Q: What does HSE06 give for P2TaNbO8 (space group Immm) (remark: doubtful: it includes the strain energy of another functional's geometry)?
A: The mixing enthalpy with respect to Cmmm PTaO4 and Cmmm PNbO4 is -6.019 meV/atom.